DFT results

Mg2Al3MoS8 [R-3m, rhombohedral]; r2SCAN shifted to the HSE06 gap; E_onset (direct absorption, α = 1/μm): 3.02 eV; calculated energy difference ΔE (absorption onset minus band gap): 0.27 eV; E_onset (direct absorption, α = 10/μm): 3.22 eV; direct absorption coefficient at 589 nm: 0.00 per μm; limiting efficiency of a 0.5-micrometre-thick solar cell based on the direct absorption spectrum: 4.5 %